According to LAK on r²SCAN geometries, an O atom (bonded to 2 Ga and 1 Zn; 3.36 Å from the defect) at an O vacancy holding two H (charge +2; as one H on metal and a hydroxyl; the missing O was bonded to 3 Zn; nearest metals Zn at 1.8 Å, Zn at 2.2 Å, Zn at 2.5 Å, Zn at 3.2 Å and In at 3.7 Å) in a-InGaZnO4 model prepared by cooling at 270 K/ps (remark: such values missed their lab check; a learned potential made the glass) has a ¹⁷O C_Q of 3.97 MHz.